Computed values

HSE06 gives a neutral missing Ti atom (site 5 of 5) in Ti<sub>5</sub>NbCN<sub>5</sub> [P3m1, no. 156] (supercell size: 48 atoms) a density of states within about 0.4 eV of the Fermi level of 0.268 states/eV per atom.